Crystal & Symmetry & Case & Theory & Total energy per atom referenced to zero strain [meV/atom] & σ (uniaxial, tension positive) [GPa] \\
\hline
SbFeSe$_{3}$ & R3 & -0.8% [11$\bar{2}$0] uniaxial strain & SevenNet-0 (machine-learned potential) & 0.231 & -0.434 \\